Crystal & Symmetry & Theory & Remark & ΔE_f [eV/atom] \\
\hline
Co2PdNi2 & C2/m & optB86b-vdW & doubtful: it includes the strain energy of another functional's geometry & 0.05 \\